First-principles data

At the r²SCAN level, Nb$_{3}$TiN$_{4}$ [Pm-3m] shows a mean atomic volume of 10 Å3/atom.
According to r²SCAN, BeMgC [P4/nmm] has a mean atomic volume of 9 Å3/atom.
According to r2SCAN+rVV10, GaLa$_{3}$P$_{4}$ [P2$_{1}$/m] has a mean atomic volume of 24 Å3/atom.
According to r2SCAN+rVV10, Na₁₅Sn₄ReO₁₈F₂ [P1̄] has a mean atomic volume of 12 Å3/atom.
According to r²SCAN, lithium hafnate [C2/c] has a mean atomic volume of 10 Å3/atom.
According to r²SCAN, MgTaN2 [Pmma] (no spin) has a mean atomic volume of 10 Å3/atom.
According to r²SCAN, CoTa$_{4}$C$_{2}$ [Cmcm] has a mean atomic volume of 13 Å3/atom.
At the r²SCAN level, ordered W$_{0.5}$Mo$_{1.5}$N$_{3}$ [P6$_{3}$/mcm] shows a mean atomic volume of 11 Å3/atom.
According to r2SCAN+rVV10, MoZrAlS$_{5}$ [R-3m] has a mean atomic volume of 20 Å3/atom.
At the r2SCAN+rVV10 level, Au$_{3}$CuTe$_{4}$ [C2/m] shows a mean atomic volume of 23 Å3/atom.
According to r²SCAN, SnFe$_{2}$CdAg$_{4}$O$_{8}$ [P2/c] has a mean atomic volume of 14 Å3/atom.
According to r²SCAN, Y$_{2}$Sr$_{3}$Si$_{3}$ [P4/mbm] has a mean atomic volume of 29 Å3/atom.